Simulation summary

DFT (r2SCAN) gives the (100) surface of CdHg2S3 (space group I-4m2) (6.2 Å film) an ionization potential (IP) of 5.81 eV.
PBEsol+DMFT predicts that the neutral $\mathrm{v_{V}}$ defect in Ta$_{4}$VN$_{5}$ (space group P$\bar{6}$m2) (40-atom cell) has a highest long-lived on-site d-electron moment in the paramagnetic (PM) phase of 0.496 μ_B and a largest instantaneous d-shell moment m$_{inst}$ of 1.732 μ_B.
DFT (r2SCAN) predicts that the neutral $\mathrm{V_{Ge}}$ defect (site 3 of 7) in Ge$_{11}$Si (space group R3) (48-atom cell) has a calculated HOMO-LUMO gap of 0.000 eV.
DFT (LDA) predicts that NiSbS (001) (space group P2$_{1}$3) (5.9 Å film) has a D(E) averaged from about 0.2 eV below to about 0.2 eV above E$_{F}$ of 0.645 states/eV per atom.
hybrid DFT (HSE06) gives the (11-20) surface of MgCdHg3S5 (space group R3m) (6.2 Å film) a ⟨d$_{NN}$⟩ of 2.458 Å, a height difference between the highest and lowest nuclei in the film of 4.464 Å and a separation of the closest pair of atoms of 2.376 Å.
DFT (r2SCAN) predicts that Au2AgZn4 (space group R-3m) has a cell volume per atom of 16.6 Å³ per atom.
DFT (r2SCAN) gives La$_{2}$Au$_{4}$Ag$_{3}$ (001) (space group Fmmm) (14.5 Å film) (remark: doubtful) a D(E) averaged from about 0.2 eV below to about 0.2 eV above E$_{F}$ of 0.477 states/eV per atom.
r²SCAN-L gives the neutral $\mathrm{Li_{i}}$ defect in Si$_{5}$Ge$_{3}$Sn$_{2}$ (space group Imm2) (30-atom cell) a calculated widest gap in the density of states around E$_{F}$ of 0.330 eV and a calculated HOMO-LUMO gap of 0.000 eV.
HSEsol+SOC gives BiSO (space group I4/mmm) an electron band mass of 0.35 m0.
SevenNet-0 (machine-learned potential) gives the $\mathrm{Cu_{Zr}}$ defect (4-fold site) in Zr$_{3}$GeO$_{8}$ (space group I$\bar{4}$2m) (1 in 12) a substitution energy E$_{sub}$ of 10.91 eV.
DFT-PBEsol gives MgHf$_{2}$O$_{5}$ (001) (space group Cmcm) (10.4 Å film) an ionization potential (IP) of 5.43 eV.
rev-vdW-DF2 predicts that MgCuP (11$\bar{2}$0) (space group P6$_{3}$mc) (11.8 Å film) (remark: doubtful: it includes the strain energy of another functional's geometry) has a surface energy γ of 0.94 J/m2.
PET-OMAD-S (machine-learned potential) predicts that Sr$_{5}$V$_{4}$O$_{15}$ (space group P$\bar{3}$m1) has a cell volume per atom of 11.6 Å³ per atom.
DFT-PBEsol predicts that Nb$_{2}$CN (space group P3m1) has a D(E) averaged from about 0.4 eV below to about 0.4 eV above E$_{F}$ of 0.387 states/eV per atom.
DFT (r2SCAN) predicts that the neutral $\mathrm{V_{N}}$ defect (site 4 of 5) in Hf$_{3}$TiN$_{4}$ (space group C2/m) (48-atom cell, from the pure elements) (remark: doubtful) has a formation enthalpy of 3.38 eV.
BEEF-vdW predicts that the $\mathrm{Ir_{Pd}}$ defect in Pd$_{2}$In$_{3}$ (space group P$\bar{3}$m1) (1 in 12) has a D(E) averaged from about 0.4 eV below to about 0.4 eV above E$_{F}$ of 0.333 states/eV per atom.